Simulation summary

We ran r²SCAN on Cd diffusion in the Σ9 symmetric tilt grain boundary of fcc Cu with (221) boundary plane and [1-10] tilt axis (remark: this method missed its lab check; may depend on the cell's width) and found that its migration barrier of the Cd interstitial or interstitialcy (along [11-4]) is 0.78 eV.